* Ga2Al5As2Sb5 [R3m, rhombohedral], under uniaxial strain of -1.2% in the [0001] direction: PBEsol lowest optical phonon at the zone centre (negative if imaginary) 28.93 cm⁻¹
* RbAuH2I4 [I222, orthorhombic], in the unit cell of RbAgH2I4: optB88-vdW lowest optical phonon at the zone centre (negative if imaginary) -49.51 cm⁻¹
* Hf2SnN [P6_3/mmc, hexagonal], in the unit cell of Hf2GeN: HSE06 lowest optical phonon at the zone centre (negative if imaginary) 73.23 cm⁻¹
* Pb2ZnSe2Te [P-3m1, trigonal]: PET-MAD-S 1.6 (machine-learned potential) lowest optical phonon at the zone centre (negative if imaginary) -39.44 cm⁻¹
* TaF4 [I4/mmm, tetragonal], -2% isotropic strain within the (001) plane: LDA lowest optical phonon at the zone centre (negative if imaginary) 124.2 cm⁻¹
* MnLi5 [Cmmm, orthorhombic]: PBEsol (remark: not the ground state) lowest optical phonon at the zone centre (negative if imaginary) 157.1 cm⁻¹
* Hg3SSe2 [P3m1, trigonal], under uniaxial strain of -0.8% in the [11-20] direction: r2SCAN lowest optical phonon at the zone centre (negative if imaginary) 15.40 cm⁻¹
* Ga2AlNAs2 [I-4m2, tetragonal], at 2.5 GPa: r2SCAN lowest optical phonon at the zone centre (negative if imaginary) 71.67 cm⁻¹
* MnFe2 [Cmcm, orthorhombic], -2.4% isotropic strain within the (100) plane: MEAM (force field) lowest optical phonon at the zone centre (negative if imaginary) 93.96 cm⁻¹
* AgNCO [P2_1/m, monoclinic], under uniaxial strain of -1.5% in the [100] direction: rVV10 lowest optical phonon at the zone centre (negative if imaginary) 38.04 cm⁻¹
* LuInNb2O8 [Cm, monoclinic]: SevenNet-l3i5 (machine-learned potential) lowest optical phonon at the zone centre (negative if imaginary) 57.43 cm⁻¹
* zinc blende SiGe, +3.6% strain along the [001] axis, no transverse cell relaxation: Tersoff (force field) lowest optical phonon at the zone centre (negative if imaginary) 413.4 cm⁻¹
* LiVCoAl [F-43m, cubic], +2.4% isotropic strain within the (001) plane: vdW-DF-cx lowest optical phonon at the zone centre (negative if imaginary) 217.6 cm⁻¹
* FrLaS2 [P6_3/mmc, hexagonal], in the unit cell of FrLuS2: PBEsol lowest optical phonon at the zone centre (negative if imaginary) 45.67 cm⁻¹, mean electronic relative permittivity 5.943, long-wavelength refractive index (mean over directions) 2.438, birefringence (extraordinary less ordinary index) -0.070
* AuAg2Zn [P4/mmm, tetragonal]: PET-OMat-S (machine-learned potential) lowest optical phonon at the zone centre (negative if imaginary) 76.86 cm⁻¹
* LaInZnSn [Pmmm, orthorhombic]: PBEsol lowest optical phonon at the zone centre (negative if imaginary) 47.86 cm⁻¹
* YGa3N4 [Pmm2, orthorhombic]: HSE06 lowest optical phonon at the zone centre (negative if imaginary) 115.4 cm⁻¹
* BaMgZrSe4 [P4/nbm, tetragonal], +1.6% isotropic strain within the (001) plane: r2SCAN lowest optical phonon at the zone centre (negative if imaginary) 36.09 cm⁻¹, mean electronic relative permittivity 4.544, long-wavelength refractive index (mean over directions) 2.132, birefringence (extraordinary less ordinary index) -0.036
* Cs2PbF6 [P-3m1]: vdW-DF3-opt2 lowest optical phonon at the zone centre (negative if imaginary) 61.89 cm⁻¹
* TiFe2Co2Au [Imm2, orthorhombic], (001) plane strained biaxially by +2%, remaining dimensions unchanged: CHGNet 0.3.0 (machine-learned potential) lowest optical phonon at the zone centre (negative if imaginary) -65.68 cm⁻¹
* Al4AsSb3 [P3m1, trigonal]: PBEsol lowest optical phonon at the zone centre (negative if imaginary) 39.62 cm⁻¹, mean lattice thermal conductivity at 300 K 22.14 W/(m K), lattice thermal conductivity across the c axis at 300 K 23.91 W/(m K), lattice thermal conductivity along the c axis at 300 K 18.61 W/(m K), mean lattice thermal conductivity at 300 K with a single isotope of each element 22.45 W/(m K)
* Sr2TaNO3 [Cmcm]: MACE-MPA-0 (machine-learned potential) lowest optical phonon at the zone centre (negative if imaginary) -75.83 cm⁻¹
* Fe2Co [P-3m1, trigonal]: SevenNet-l3i5 (machine-learned potential) lowest optical phonon at the zone centre (negative if imaginary) 74.40 cm⁻¹
* Mo2WB6 [R-3m, rhombohedral]: r2SCAN lowest optical phonon at the zone centre (negative if imaginary) 118.4 cm⁻¹